Computed values

Within DFT-PBEsol, the (11-20) surface plane of MgCdS2 in P3m1 (6.2 Å thick film) is found to have a γ_surf of 0.6 J/m^2.

Within r2SCAN+rVV10, the (100) surface plane of Nb3B2 in P4/mbm (6.2 Å thick film) (remark: doubtful: it includes the strain energy of another functional's geometry) is found to have a γ_surf of 3.5 J/m^2.

The (101) surface of CoSn2 in I4/mcm (8.2 Å film) was studied in DFT-PBEsol, where its γ_surf equals 0.9 J/m^2.

The (100) surface plane of tetragonal Pt2Si (5.9 Å thick film) was studied in PET-OMat-S (machine-learned potential), where its γ_surf equals 1.5 J/m^2.

Within r2SCAN+rVV10, the (110) surface plane of NbP in I41md (7.0 Å thick film) (remark: doubtful: it includes the strain energy of another functional's geometry) is found to have a γ_surf of 2.5 J/m^2.

Within SevenNet-0 (machine-learned potential), the (010) surface of wolframite-type InVO4 in P2/c (17.2 Å film) is found to have a γ_surf of 0.5 J/m^2.

Within PET-OMAD-S+D3(BJ) (machine-learned potential), the (001) surface plane of Cd2P3I in C2/c (3.7 Å thick film) (remark: doubtful) is found to have a γ_surf of 0.6 J/m^2.

Within Stillinger-Weber (force field), the (110) surface plane of HgTe in F-43m (14.0 Å thick film) is found to have a γ_surf of 0.4 J/m^2.

The (11-20) surface plane of Cd2SSe in R3m (4.2 Å thick film) was studied in DFT-PBE (remark: doubtful: it includes the strain energy of another functional's geometry), where its γ_surf equals 0.2 J/m^2.

Measurements on Au (Fm-3m) find a mean surface energy of 1.41 J/m² (at melting point, in vacuum, zero creep). Within DFT-PBE, the (111) surface plane of body-centered cubic Au (5.6 Å thick film) (remark: doubtful: it includes the strain energy of another functional's geometry) is found to have a γ_surf of 0.9 J/m^2.

Experiment gives the (110) surface of GaP (F-43m) a surface energy of 1.5 J/m² (single crystal, (110) face, indentation bend fracture). The (110) surface plane of GaP (7.8 Å thick film) was studied in PET-OMAD-S+D3(BJ) (machine-learned potential), where its γ_surf equals 1.2 J/m^2.

The (110) surface plane of CdSe in Fm-3m (4.0 Å thick film) was studied in DFT-PBE (remark: doubtful: it includes the strain energy of another functional's geometry), where its γ_surf equals 0.3 J/m^2.